{"compound": "La2NiAu2", "space_group": "No. 12", "method": "r²SCAN", "(ρλ)_max (worst transport axis) [×10⁻¹⁶ Ω m²]": 30.5}
{"compound": "La3Pd8Ag", "space_group": "R3m", "method": "r²SCAN", "(ρλ)_max (worst transport axis) [×10⁻¹⁶ Ω m²]": 49.4}
{"compound": "Sr2Ir2Zn", "space_group": "No. 71", "method": "r²SCAN", "(ρλ)_max (worst transport axis) [×10⁻¹⁶ Ω m²]": 45.9, "degree of transport spin polarisation [%]": -14}
{"compound": "Sr3Ir4Si4", "space_group": "No. 71", "method": "r²SCAN", "(ρλ)_max (worst transport axis) [×10⁻¹⁶ Ω m²]": 50.3}
{"compound": "Y6Bi2Sb3Te", "space_group": "No. 12", "method": "r2SCAN+rVV10", "(ρλ)_max (worst transport axis) [×10⁻¹⁶ Ω m²]": 45.5}
{"compound": "MgPd6Sb", "space_group": "P4/mmm", "method": "r²SCAN", "(ρλ)_max (worst transport axis) [×10⁻¹⁶ Ω m²]": 17.0}
{"compound": "LaMgZn2Si2", "space_group": "No. 164", "method": "r²SCAN", "(ρλ)_max (worst transport axis) [×10⁻¹⁶ Ω m²]": 31.6}
{"compound": "Zr8VSn2", "space_group": "No. 71", "method": "r²SCAN", "(ρλ)_max (worst transport axis) [×10⁻¹⁶ Ω m²]": 29.0, "degree of transport spin polarisation [%]": 1}
{"compound": "BaCuIn4", "space_group": "No. 63", "method": "r²SCAN", "(ρλ)_max (worst transport axis) [×10⁻¹⁶ Ω m²]": 23.2}
{"compound": "ZrCr2", "space_group": "No. 63", "method": "r²SCAN", "(ρλ)_max (worst transport axis) [×10⁻¹⁶ Ω m²]": 24.8, "degree of transport spin polarisation [%]": -13}
{"compound": "La3Zn", "space_group": "Immm", "method": "r²SCAN", "(ρλ)_max (worst transport axis) [×10⁻¹⁶ Ω m²]": 16.0}
{"compound": "YScNi", "space_group": "No. 12", "method": "r²SCAN", "(ρλ)_max (worst transport axis) [×10⁻¹⁶ Ω m²]": 25.7, "degree of transport spin polarisation [%]": 4}
{"compound": "TaWMo2", "space_group": "No. 123", "method": "r²SCAN", "(ρλ)_max (worst transport axis) [×10⁻¹⁶ Ω m²]": 8.63}
{"compound": "Sc3SnN", "space_group": "No. 65", "method": "r²SCAN", "(ρλ)_max (worst transport axis) [×10⁻¹⁶ Ω m²]": 31.9}
{"compound": "ErIr3B2", "space_group": "No. 191", "method": "r²SCAN", "(ρλ)_max (worst transport axis) [×10⁻¹⁶ Ω m²]": 25.7}
{"compound": "Mg2Pd2In", "space_group": "No. 166", "method": "r²SCAN", "(ρλ)_max (worst transport axis) [×10⁻¹⁶ Ω m²]": 14.8}
{"compound": "ScPd6Tl", "space_group": "P4/mmm", "method": "r²SCAN", "(ρλ)_max (worst transport axis) [×10⁻¹⁶ Ω m²]": 17.1}
{"compound": "CeAgAsO", "space_group": "No. 129", "method": "r²SCAN", "(ρλ)_max (worst transport axis) [×10⁻¹⁶ Ω m²]": 353}
{"compound": "Zr3RhPd2", "space_group": "Cmmm", "method": "r²SCAN", "(ρλ)_max (worst transport axis) [×10⁻¹⁶ Ω m²]": 14.5}
{"compound": "TbAgSn", "space_group": "No. 186", "method": "r²SCAN", "(ρλ)_max (worst transport axis) [×10⁻¹⁶ Ω m²]": 142}
{"compound": "MgSc2TaN4", "space_group": "No. 10", "method": "r²SCAN", "(ρλ)_max (worst transport axis) [×10⁻¹⁶ Ω m²]": 21.1}
{"compound": "BaAu2Zn3", "space_group": "No. 191", "method": "r²SCAN", "(ρλ)_max (worst transport axis) [×10⁻¹⁶ Ω m²]": 20.5}
{"compound": "NaAmBO3", "space_group": "No. 12", "method": "r²SCAN", "(ρλ)_max (worst transport axis) [×10⁻¹⁶ Ω m²]": 449, "degree of transport spin polarisation [%]": 100}
{"compound": "Mg4AuIn2", "space_group": "No. 139", "method": "r²SCAN", "(ρλ)_max (worst transport axis) [×10⁻¹⁶ Ω m²]": 19.5}
{"compound": "Ca2Ni3ZnAs4", "space_group": "No. 115", "method": "r²SCAN", "(ρλ)_max (worst transport axis) [×10⁻¹⁶ Ω m²]": 40.8}
{"compound": "Ba2Pd4Zn3Sn", "space_group": "P-4m2", "method": "r²SCAN", "(ρλ)_max (worst transport axis) [×10⁻¹⁶ Ω m²]": 44.2}
{"compound": "Ba2RhZn4", "space_group": "No. 139", "method": "r²SCAN", "(ρλ)_max (worst transport axis) [×10⁻¹⁶ Ω m²]": 29.9}
{"compound": "CaSc2Zn6", "space_group": "P6/mmm", "method": "r²SCAN", "(ρλ)_max (worst transport axis) [×10⁻¹⁶ Ω m²]": 24.3}
{"compound": "Sr4RhBi", "space_group": "No. 15", "method": "r²SCAN", "(ρλ)_max (worst transport axis) [×10⁻¹⁶ Ω m²]": 96.1, "degree of transport spin polarisation [%]": 21}
{"compound": "Zr2Ta2Ru", "space_group": "No. 139", "method": "r²SCAN", "(ρλ)_max (worst transport axis) [×10⁻¹⁶ Ω m²]": 26.6}
{"compound": "Ca3Ni2Sn4", "space_group": "No. 12", "method": "r²SCAN", "(ρλ)_max (worst transport axis) [×10⁻¹⁶ Ω m²]": 54.6}
{"compound": "Chevrel-phase UMo6S8", "method": "r²SCAN", "(ρλ)_max (worst transport axis) [×10⁻¹⁶ Ω m²]": 89.5, "degree of transport spin polarisation [%]": 67}